First-principles data

1. Cs₂NpSe₃ (No. 12): r2SCAN+rVV10 electron effective mass along the b axis 9.6 mₑ, effective electron mass at 3° to the a direction 24 mₑ